Simulation summary

Q: What does DFT-PBEsol give for NbMnIrNi (Pmmm)?
A: The bulk modulus is 226 GPa.

Q: What does DFT-PBEsol give for AgMnCdAlO4 (I-4)?
A: The bulk modulus is 121 GPa.

Q: What does DFT (r2SCAN) give for ScAl4Sb4P (I-4)?
A: The bulk modulus is 57 GPa.

Q: What does rVV10 give for SnBiTe3 (R-3)?
A: The bulk modulus is 26 GPa.

Q: What does DFT-PBEsol give for K3Bi3TeS2Se3 (Cm)?
A: The bulk modulus is 35 GPa.

Task: estimate the hybrid DFT (HSE06) result for Ru2CuZn (P4mm).
Answer: bulk modulus 193 GPa

Q: What does PET-OMAD-S (machine-learned potential) give for CsRbGa2S4 (C2)?
A: The bulk modulus is 15 GPa.

Q: What does DFT-PBEsol give for ZrNiCuAl (P63mc)?
A: The bulk modulus is 151 GPa.

Task: estimate the DFT-PBEsol result for Sr2BiNbO6 (C2/m).
Answer: bulk modulus 134 GPa

Task: estimate the DFT-PBEsol result for Pd2P4S11O (P2).
Answer: bulk modulus 22 GPa

Q: What does MACE-MPA-0 (machine-learned potential) give for Sn5Se6 (C2/m)?
A: The bulk modulus is 30 GPa.

Q: What does PET-OMAD-S (machine-learned potential) give for A15 Nb3Os?
A: The bulk modulus is 209 GPa.

Q: What does PET-OMAD-S (machine-learned potential) give for InScO3 (R3c)?
A: The bulk modulus is 167 GPa.

Q: What does HSE06+D3(BJ) give for TiAs2O6Br2 (P-3)?
A: The bulk modulus is 57 GPa.

Task: estimate the PET-OMat-S (machine-learned potential) result for AgMg2GaS4 (I-42m).
Answer: bulk modulus 57 GPa

Task: estimate the DFT-PBEsol result for RbOsF6 (R-3).
Answer: bulk modulus 12 GPa